## c-Si, interstitial Ca, μ_tot(q = +1) = 1 μB, μ_tot(q = 0) = 2 μB
HISS results
remark: the spin is unsure; depends on the cell's size
mass-weighted displacement ΔQ between charge states +1 and 0: 0.42 amu^½ Å
largest single-atom relaxation between charge states +1 and 0: 0.03 Å

## β-Si3N4 (P6_3/m, No. 176), substitutional P on the N site, N site with 3 Si ligands, mean bond length 1.74 Å, net spin moment 1 μB when the charge is -1 and 0 μB when it is -2, metastable geometry at charge -2
HISS results
remark: one charge is never the lowest (negative U)
mass-weighted displacement ΔQ between charge states -1 and -2: 2.39 amu^½ Å
largest single-atom relaxation between charge states -1 and -2: 0.24 Å